cubic LiNbPtZn (F-43m, no. 216); N12; electron effective mass: 0.21 m_e
rhombohedral Ge3H12AlN (R3m, no. 160); mBJ (remark: doubtful); electron effective mass: 1.52 m_e
ullmannite-type IrBiS; r2SCAN; electron effective mass: 0.40 m_e
Cs2PtCl4IBr (I4mm); PBEsol; electron effective mass: 0.51 m_e
rhombohedral LaFCl2 (R3m, no. 160), under uniaxial strain of +1.5% in the [1-100] direction; rev-vdW-DF2 (remark: doubtful: the pseudopotential, basis or grid may have caused an error); electron effective mass: 2.30 m_e
tetragonal Y2SeO6 (I-42m, no. 121), -3% (110) biaxial strain, out-of-plane dimension fixed; AM05; electron effective mass: 0.79 m_e
orthorhombic CFN (Imm2, no. 44), at p = 3 GPa; rVV10; electron effective mass: 0.80 m_e
trigonal BAl2P2As (P3m1, no. 156); HSE06 (remark: doubtful); electron effective mass: 0.31 m_e
monoclinic Ba2PbZr3O9 (C2, no. 5), (100) plane strained biaxially by +3.6%; r2SCAN; electron effective mass: 0.75 m_e
orthorhombic sulfur dioxide (Aea2, no. 41), at p = 2 GPa; HSE06+D3; electron effective mass: 2.02 m_e
rhombohedral cesium hexafluorobromate (R-3m, no. 166); optB88-vdW; electron effective mass: 1.65 m_e
La3Li3Bi4 (I-43d); EV93; electron effective mass: 0.38 m_e
tetragonal Mg8S3Se4Te (P4/mmm, no. 123); r2SCAN; electron effective mass: 0.39 m_e
C8H2F4O4 (C2/m), at 4.5 GPa; LDA (remark: doubtful); electron effective mass: 3.11 m_e
CsTlNaYCl6 (F-43m); LDA; electron effective mass: 0.53 m_e
PbCd2SeTe2 (P3m1); r2SCAN; electron effective mass: 0.27 m_e
LiTaPtZn (F-43m); PBEsol; electron effective mass: 0.33 m_e
orthorhombic In3AlO6 (Cmc2_1, no. 36); MS0; electron effective mass: 0.22 m_e
triclinic Rb2TeSeS4 (P1, no. 1), under uniaxial strain of +1.2% in the [001] direction; r2SCAN+D3(BJ)-ATM; electron effective mass: 0.82 m_e
monoclinic C14H24Ge2 (C2/m, no. 12); rVV10 (remark: doubtful); electron effective mass: 2.22 m_e
Li2SnI4 (P-1), P-1 order; PBEsol; electron effective mass: 0.48 m_e
monoclinic PbMg2Zn2SeTe4 (Cm, no. 8), same cell size and shape as HgMg2Zn2SeTe4; PBEsol; electron effective mass: 0.23 m_e
NaAcPb2S4 (Cccm); r2SCAN (remark: doubtful); electron effective mass: 0.27 m_e
triclinic C9H11ClN2O (P-1, no. 2), at p = 2 GPa; rVV10 (remark: doubtful); electron effective mass: 4.87 m_e
trigonal ScGaWO6 (P-31c, no. 163); rSCAN (remark: doubtful); electron effective mass: 1.00 m_e
trigonal CdZn2Se2Te (P3m1, no. 156); TASK; electron effective mass: 0.16 m_e
Kr (P63/mmc), at 8 GPa; LDA (VWN); electron effective mass: 0.33 m_e [experiment: Kr (solid, Fm-3m) at ambient pressure: electron mass = 0.5 m_e (from Wannier series of methyl iodide impurity, impurity absorption spectra)]
monoclinic C7Cl5N (Pc, no. 7); rVV10; electron effective mass: 2.32 m_e
beta-lutetium pyrosilicate, at p = 3 GPa; HSE06; electron effective mass: 0.47 m_e
triclinic In2AlGaSe6 (P1, no. 1), under uniaxial strain of +0.75% in the [001] direction; PBEsol; electron effective mass: 0.13 m_e
montroydite (HgO) (Pnma); LMBJ; electron effective mass: 1.17 m_e
rhombohedral Hf3TiO8 (R-3m, no. 166), at p = 12 GPa; r2SCAN; electron effective mass: 2.50 m_e